DFT results

Crystal  Space group  Functional  Bulk modulus B [GPa]  experiment
NOV  P2₁/c  DFT (PBEsol)  257  -
BeO  P6₃/m  r2SCAN meta-GGA  178  BeO (P63mc): bulk modulus 220.1 GPa (298 K, isothermal)